SnPbSb2 in R3m, at 3 GPa; HSE06; calculated E_g 0.00 eV
Hf5S6Se4 in Cm, -3% biaxial strain in the (001) plane, other dimensions held; PBE+D3(BJ) (remark: doubtful); strain energy 22.33 meV per atom